Simulation summary

HSE06-D3(BJ)//r2SCAN+rVV10 gives the reaction N-AlMe2* + NH3 → N-AlMe(NH2)* + CH4 (co-reactant's ligand exchange; following N-H* + AlMe3 → N-AlMe2* + CH4; the grafted Al is bonded to one N and two NH2 of the surface) on β-Si3N4(0001) bearing 6.0 NH2 groups and 6.0 NH groups per nm² (1.50 nm² cell) (remark: r2SCAN+rVV10 missed its lab check on barriers) an activation barrier (from the adsorbed state) of 1.65 eV, a transition-state energy (relative to the separated reactants) of 1.23 eV and a reverse barrier (from the adsorbed products) of 2.25 eV.
rev-vdW-DF2//r2SCAN+rVV10 predicts that the reaction Si3H8(g) → SiH(SiH3)2* + H* (dissociative adsorption) at the two atoms of one dimer (bare Ge and bare Ge) on otherwise H-terminated Ge(001)-(2×1) (2.56 nm² cell) (remark: r2SCAN+rVV10 missed its lab check on barriers) has an activation barrier (from the adsorbed state) of 0.62 eV, a transition-state energy (relative to the separated reactants) of 0.06 eV, a reverse barrier of 1.67 eV and an overall barrier (largest rise from any state to a later one) of 0.62 eV.
RPBE//r2SCAN+rVV10 predicts that the reaction N-AlCl2* + N2H4 → N-AlCl(NHNH2)* + HCl (co-reactant's ligand exchange; following N-H* + AlCl3 → N-AlCl2* + HCl; the grafted Al is bonded to one N and two NH2 of the surface) on AlN(10-10) with Al-NH2 and N-H surface groups, one on each top Al and N atom (0.93 nm² cell) (remark: r2SCAN+rVV10 missed its lab check on barriers; a higher saddle may lie on the way) has an activation barrier (from the adsorbed state) of 0.87 eV, a transition-state energy (relative to the separated reactants) of 0.88 eV, a reverse barrier (from an intermediate) of 0.62 eV and an overall barrier (largest rise from any state to a later one, desorption included) of 1.38 eV.
RPBE//r2SCAN+rVV10 predicts that the ligand transfer F* + AlCl(CH3)2 → Cl* + AlF(CH3)2, which hands Cl to a top Si atom (originally bonded to 3 O and 1 F) on α-cristobalite SiO2(101) with 4.9 F per nm² (1.63 nm² cell) (remark: r2SCAN+rVV10 missed its lab check on barriers; a higher saddle may lie on the way; the saddle covers only part of the step) has an activation barrier (from the adsorbed state) of 0.90 eV, a transition-state energy (relative to the separated reactants) of 1.03 eV and an overall barrier (largest rise from any state to a later one, desorption included) of 1.04 eV.
RPBE//r2SCAN+rVV10 gives the reaction Al(CH3)3(g) + H* → Al(CH3)2* + CH4(g) (exchange with a surface group; the two bonds swap partners) at a surface C atom on H-covered 4H-SiC(000-1) (0.98 nm² cell) (remark: not checked against measurements) an activation barrier (from the adsorbed state) of 1.78 eV, a transition-state energy (relative to the separated reactants) of 2.02 eV, a reverse barrier (from the adsorbed products) of 2.03 eV and an overall barrier (largest rise from any state to a later one, desorption included) of 2.02 eV.
rev-vdW-DF2//r2SCAN+rVV10 gives the reaction Hf(MeCp)2Me2 → Hf(MeCp)2Me* + Me* (Hf(MeCp)2Me2 = dimethylbis(methylcyclopentadienyl)hafnium) on amorphous TiO2 with 4.1 OH per nm² (1.46 nm² cell) (remark: r2SCAN+rVV10 missed its lab check on barriers; a lower path may exist; one patch of a glass that a learned potential made; the saddle may be that of another motion) an activation barrier (from the adsorbed state) of 0.68 eV, a transition-state energy (relative to the separated reactants) of -0.36 eV and a largest barrier from a minimum on the path itself of 0.90 eV.
r2SCAN+rVV10 gives the reaction PH2C(CH3)3(g) → PHC(CH3)3* + H* (dissociative adsorption; PHC(CH3)3 goes to the Ga atom and H to the As atom) at a threefold atom at the trench's edge and the dimer atom that it bears (bare Ga and bare As) on clean GaAs(001)-β2(2×4) (2.55 nm² cell) (remark: this method missed its lab check on barriers) an activation barrier (from the adsorbed state) of 1.32 eV, a transition-state energy (relative to the separated reactants) of -0.05 eV and a reverse barrier of 0.64 eV.
HSE06-D3(BJ)//r2SCAN+rVV10 predicts that the etch step (*Si)(*SiH)SiF2 + HF(g) + H2O(g) → (*Si)SiF3 + *SiH2 + H2O(g) (HF breaking the Si-Si chain bond, with H2O as the proton's relay; once the site has reacted with 1 HF) on Si(110):H (1 H per top Si) (1.25 nm² cell) (remark: r2SCAN+rVV10 missed its lab check on barriers; a lower path may exist) has an activation barrier (from the adsorbed state) of 1.50 eV, a transition-state energy (relative to the separated reactants) of 0.74 eV and a reverse barrier (from the adsorbed products) of 1.52 eV.
r2SCAN+rVV10 predicts that the reaction C5H13O2Si* → C3H7* + C2H6O2Si* at a full inhibitor layer of trimethoxy(propyl)silane (bound by Si(nPr)(OMe)3 → SiC5H13O2* + CH2O* + ½ H2; 2.0 per nm²) on bare Mo(110) (1.54 nm² cell) (remark: this method missed its lab check on layers' densities and losses; a higher saddle may lie on the way) has an activation barrier of 0.88 eV.
r2SCAN+rVV10 gives the etch step *HfBr + HBr(g) → *HfBr-Br + H (on 1 O) (HBr splitting its H-Br bond; once the site has reacted with 1 HBr) on bare monoclinic HfO2(-111) (1.31 nm² cell) (remark: not checked against measurements; the saddle may be that of another motion) an activation barrier (from an intermediate) of 0.36 eV and a transition-state energy (relative to the separated reactants) of -0.42 eV.
ωB97M-V//r2SCAN+rVV10 predicts that the reaction O-H* + SiMe3(NEt2) → O-SiMe3* + HNEt2 (SiMe3(NEt2) = (diethylamino)trimethylsilane) on non-crystalline Al2O3 with 7.2 surface OH groups per square nanometer (1.11 nm² cell) (remark: r2SCAN+rVV10 missed its lab check on barriers; one patch of a glass that a learned potential made; the slab has a lower form) has an activation barrier (from the adsorbed state) of 0.84 eV and a transition-state energy (relative to the separated reactants) of -0.28 eV.
rev-vdW-DF2//r2SCAN+rVV10 gives the etch step (*Ge)2(*GeH)SiH + H2O(g) → (*Ge)2SiH(OH) + *GeH2 (H2O breaking the Si-Ge dimer bond) on Si0.5Ge0.5(100) (2×1) reconstruction with one H on each atom of the dimers (at a site where one Si atom starts bonded to H at 1.49, Ge at 2.38, Ge at 2.39, Ge at 2.44 Å, 1.22 nm² cell) (remark: r2SCAN+rVV10 missed its lab check on barriers; one random arrangement of the alloy) an activation barrier (from the adsorbed state) of 1.04 eV, a transition-state energy (relative to the separated reactants) of 0.90 eV, a reverse barrier of 1.49 eV and an overall barrier (largest rise from any state to a later one) of 1.04 eV.
rev-vdW-DF2//r2SCAN+rVV10 predicts that the reaction HfCp(NMe2)3 → C11H22HfN3* + H* (by C-H scission; HfCp(NMe2)3 = (cyclopentadienyl)tris(dimethylamido)hafnium) on clean Ru(0001) surface (1.01 nm² cell) (remark: r2SCAN+rVV10 missed its lab check on barriers; crowded by its periodic images) has an activation barrier (from the adsorbed state) of 0.38 eV and a transition-state energy (relative to the separated reactants) of -2.33 eV.
r2SCAN+rVV10 gives the reaction B (adatom) + Si (top layer) → B (top layer) + Si (adatom) (an adatom's exchange into the top layer) on clean Si0.75Ge0.25(001)-(2×1) with ain-plane = a_Si (ε = −1.0%) (2.36 nm² cell) (remark: not checked against measurements; one random arrangement of the alloy) an activation barrier of 1.05 eV and a reverse barrier of 1.34 eV.
RPBE//r2SCAN+rVV10 gives the reaction Zn(C2H5)2(g) + NH2* → NH(ZnC2H5)* + C2H6(g) (exchange with a surface group; the two bonds swap partners) at a surface Ga atom on otherwise clean GaN(10-10) (a neighbouring N bears H, 1.32 nm² cell) (remark: not checked against measurements; a barrierless path may exist; a higher saddle may lie on the way; the saddle covers only a later part of the step) an activation barrier (from the start of the path) of 1.45 eV, a transition-state energy (relative to the separated reactants) of 0.06 eV and a reverse barrier (from the adsorbed products) of 0.61 eV.
rev-vdW-DF2 on r2SCAN+rVV10 geometries gives the reaction Si-O + H2 → Si-H + H-O of one molecule with one Si-O bond in porous carbon-doped oxide (SiCOH) with a methyl-to-silicon ratio of 2:3 (Si27C18O45H54 supercell) (at the bond with the lowest transition state found) (remark: barely checked against measurements; the glass is a bond-switching model; probably about 0.2 eV too low, to judge by coupled cluster on molecules) an activation barrier (from the molecule's lowest state beside the bond) of 2.33 eV.
RPBE//r2SCAN+rVV10 gives the reaction AlHMe2 → AlHMe* + Me* (AlHMe2 = hydridodimethylaluminium) on clean Cu(111) surface (0.88 nm² cell) (remark: r2SCAN+rVV10 missed its lab check on barriers) an activation barrier (from the adsorbed state) of 0.70 eV and a transition-state energy (relative to the separated reactants) of 0.13 eV.
r2SCAN+rVV10 predicts that the reaction OH* + MeSO3H → O3SMe* + H2O (surface group's replacement) on hydroxylated monoclinic-phase ZrO2 (-111), bridging OH site density 4.5 per nm² (1.33 nm² cell) (remark: not checked against measurements; no saddle was found; the barrier from the intact adsorbed state is unknown; the product isn't quite the equation's) has an activation barrier (from the start of the path) of 0.00 eV and an overall barrier (largest rise from any state to a later one, desorption included) of 0.22 eV.
optB88-vdW//r2SCAN+rVV10 gives the reaction OH* + aniline → NHPh* + H2O on TiN(111) ending in a complete oxygen layer at the would-be nitrogen sites, with every third O atom bonded to H (0.93 nm² cell) (remark: r2SCAN+rVV10 missed its lab check on barriers) an activation barrier (from the adsorbed state) of 3.39 eV and a transition-state energy (relative to the separated reactants) of 2.36 eV.
r2SCAN+rVV10 gives the etch step *IrF3 + *F → IrF4(g) (the Ir is an adatom, and takes F from the terrace) on Ir(111) with 1.0×10¹⁴ F/cm² on its terrace (1.02 nm² cell) (remark: not checked against measurements; a higher saddle may lie on the way; a structure isn't fully relaxed) an activation barrier of 0.78 eV and a reverse barrier (from the adsorbed products) of 0.25 eV.
optB88-vdW//r2SCAN+rVV10 predicts that the reaction Mo(MeCp)(CO)2(NO) → O* + C8H7MoNO2* (Mo(MeCp)(CO)2(NO) = dicarbonyl(methylcyclopentadienyl)(nitrosyl)molybdenum) on clean Co(0001) surface (0.84 nm² cell) (remark: r2SCAN+rVV10 missed its lab check on barriers; other bonds change too) has an activation barrier (from the adsorbed state) of 0.60 eV and a transition-state energy (relative to the separated reactants) of -2.37 eV.
r2SCAN+rVV10 predicts that the reaction PH3(g) → PH2* + H* (dissociative adsorption; PH2 goes to the Ga atom and H to the As atom) at two bonded surface atoms (bare Ga and bare As) on clean In0.5Ga0.5As(110) (1.46 nm² cell) (remark: this method missed its lab check on barriers; one random arrangement of the alloy) has an activation barrier (from the adsorbed state) of 1.33 eV, a transition-state energy (relative to the separated reactants) of 0.57 eV and a reverse barrier of 1.08 eV.
optB88-vdW//r2SCAN+rVV10 gives the reaction C3H9OSi* + H2O → C3H10OSi + OH* at a full inhibitor layer of (dimethylamino)trimethylsilane (bound by SiMe3(NMe2) + H* → SiC3H9* + C2H7N; 3.9 per nm²) on non-crystalline Ta2O5 with 4.7 surface OH groups per square nanometer (1.27 nm² cell) (remark: r2SCAN+rVV10 missed its lab check on layers' densities and losses; one patch of a glass that a learned potential made; the slab has a lower form) an activation barrier (from the adsorbed state) of 0.87 eV, a transition-state energy (relative to the separated reactants) of 0.13 eV, a reaction energy (from the separated reactants to the adsorbed products) of -0.39 eV, a reaction energy (from the separated reactants to the separated products) of 0.78 eV and a desorption energy of the gaseous product of 1.17 eV.
PBE0-D3(BJ) on r2SCAN+rVV10 geometries gives the reaction Zn-O + H2O → Zn-OH + H-O of one molecule with one Zn-O bond in amorphous Zn2SiO4 (at the bond with the lowest transition state found) (remark: barely checked against measurements; a learned potential made the glass; probably about 0.2 eV too low, to judge by coupled cluster on molecules; the search is unsure in glasses with a metal; the molecule may have easier ways to react; the attacked bond doesn't fully break; includes the molecule's move from another atom, where it may react more easily) an activation barrier (from the molecule's lowest state beside the bond) of 0.26 eV.
HSE06-D3(BJ)//r2SCAN+rVV10 predicts that the reaction aniline → NHPh* + H* (by N-H scission) on amorphous InGaZnO4 with 6.9 OH per nm² (1.16 nm² cell) (remark: r2SCAN+rVV10 missed its lab check on barriers; one patch of a glass that a learned potential made; the slab has a lower form) has an activation barrier (from the adsorbed state) of 0.54 eV and a transition-state energy (relative to the separated reactants) of -0.67 eV.